Computed values

[GGA-PBEsol] hydroxylated (101) face of α-cristobalite SiO2 with 4.9 OH nm⁻² present as single silanols, band of the rock of CH3 bonded to O (2 modes per cell) at the reacting site after the step O-H* + SiMe3(OMe) → O-SiMe2(OMe)* + CH4, 1.6 nm² supercell (remark: not checked against measurements; the product may have lower forms; rough, from few k-points): infrared intensity per cell, sum of the two in-plane polarizations = 30 km/mol
[GGA-PBEsol] Si(001)-(2×1):H surface (termination intact outside the sites involved), band of the Si-Ge stretch of GeH3 bonded to Si (mixed with the motion of the slab's own bonds; one mode per cell) at the reacting site after the step Ge2H6(g) → GeH3* + GeH3* (at the two atoms of one dimer (bare Si and bare Sn)), 2.4 nm² supercell (remark: not checked against measurements; the product may have lower forms; less sure, as it couples to atoms that were held; rough, from few k-points): infrared intensity per cell, sum of the two in-plane polarizations = 1.6 km/mol